Computed values

## tetragonal K2ZnCdAs2 [P-4m2]
r²SCAN results
formation energy: -0.54 eV/atom

## tetragonal Ce2FeNiN [P4/mmm]
HSE results
formation energy: -0.27 eV/atom

## YScCu2O2Se2 [P4mm]
LAK results
remark: doubtful: it includes the strain energy of another functional's geometry
formation energy: -2.07 eV/atom

## rhombohedral NiNa2Mn2O6 [R3]
GGA-PBEsol results
formation energy: -1.64 eV/atom

## rhombohedral PtZnPb2O6 [R3], R3 ordering, 40% unlike pairs
r²SCAN results
remark: doubtful: it includes the strain energy of another functional's geometry
formation energy: -1.06 eV/atom

## trigonal Fe3Co2Ni5 [P3m1]
mBEEF results
remark: doubtful: it includes the strain energy of another functional's geometry
formation energy: 0.01 eV/atom

## orthorhombic Ti6CrSb2 [Amm2]
OFR2 results
remark: doubtful: it includes the strain energy of another functional's geometry
formation energy: -0.32 eV/atom

## monoclinic Ni6PtPd [Cm]
MACE-MPA-0 (machine-learned potential) results
formation energy: -0.02 eV/atom

## trigonal InB2N2Sb [P3m1]
r²SCAN results
remark: doubtful: it includes the strain energy of another functional's geometry
formation energy: 0.38 eV/atom

## trigonal Zr2Sn3S4Se6 [P3m1]
r²SCAN+D3(BJ) results
formation energy: -0.97 eV/atom

## orthorhombic TaNbV2Cr2 [Imm2]
PET-OMat-S (machine-learned potential) results
formation energy: -0.13 eV/atom

## trigonal LuCuHgAs2 [P3m1]
PET-MAD-S 1.6 (machine-learned potential) results
formation energy: -0.55 eV/atom

## BeZnSeTe [Ima2]
HSE results
formation energy: -0.67 eV/atom

## tetragonal VCu6In [P4/mmm]
GGA-PBEsol results
remark: not the ground state
formation energy: 0.12 eV/atom

## Pb4CdS5 [R-3m]
DFT-LDA results
remark: doubtful: it includes the strain energy of another functional's geometry
formation energy: -0.68 eV/atom

## rhombohedral CaMn3SiGe3O12 [R-3]
r²SCAN results
remark: not the ground state
formation energy: -2.11 eV/atom

## rhombohedral AlB6As7 [R3]
SCAN results
remark: doubtful: it includes the strain energy of another functional's geometry
formation energy: -0.08 eV/atom

## Zn2SnSiP4 [I-4]
GGA-PBEsol results
formation energy: -0.25 eV/atom

## hexagonal Sc2TiO [P6_3/mmc]
MS2 results
remark: doubtful: it includes the strain energy of another functional's geometry
formation energy: -1.52 eV/atom

## trigonal Ca3Sc2HfO9 [P-3m1]
MACE-MPA-0 (machine-learned potential) results
formation energy: -3.03 eV/atom

## monoclinic Cd5ZnS2Te4 [Cm]
r²SCAN results
formation energy: -0.62 eV/atom

## tetragonal In4N2AsSb [P-4m2]
r²SCAN results
formation energy: 0.06 eV/atom

## triclinic Sr4Cu4TeSSe4 [P-1]
GGA-PBEsol results
formation energy: -1.09 eV/atom

## WCo3Ni4 [I4/mmm]
OFR2 results
remark: doubtful: it includes the strain energy of another functional's geometry
formation energy: 0.00 eV/atom